1. Nb4GaAl [P4/mcc]: DFT (r2SCAN) imaginary dielectric function ε_2 (interband only) at 3 eV 15, imaginary dielectric function ε_2 (interband only) at 5 eV 11
2. tetragonal AgPdTi4 [P4/mmm, #123]: DFT (r2SCAN) spectral width of the indefinite-permittivity range 0.00 eV, mean imaginary part of the interband dielectric function from 800 to 2500 nm 34